{"compound": "Zr2HfS6", "space_group": "P-3m1", "method": "DFT-HSE06", "calculated Eg [eV]": 0.65}